Computed values

[rev-vdW-DF2//r2SCAN+rVV10] Cl-covered Mo(110) (5.4 Cl atoms per nm² on the terrace), etch step *MoO2 + *Cl → MoO2Cl(g) (the Mo is an adatom, and takes Cl from the terrace), A = 1.12 nm² per surface cell (remark: not checked against measurements; the initial surface has a lower form): E(adsorbed product, lowest form found) − E(reactant state) = -0.22 eV